Calculations on thermal-mode ALD of CoSi₂, step 1 Co(CO)₃(NO), step 2 Si₂H₆, on the Si-terminated CoSi₂(111) growth surface (doses: 10 Pa for 2 s then 100 Pa for 10 s, with 5 s purges) with a mean-field microkinetic model on r2SCAN+rVV10//rev-vdW-DF2 (worse than guessing on published processes) (remark: this model missed its lab check; the model has no sink for the precursor's carbon, so any that stays limits growth; saturation is unsure, as dense layers rebuild the surface; no growth of CoSi2, with solid Si3N4 favoured; that may be false, as this functional puts deposition too far uphill) yield a net growth per cycle of cobalt at a deposition temperature of 300 °C of 0.00 atoms/nm² and a net growth per cycle of silicon at a deposition temperature of 300 °C of 0.00 atoms/nm².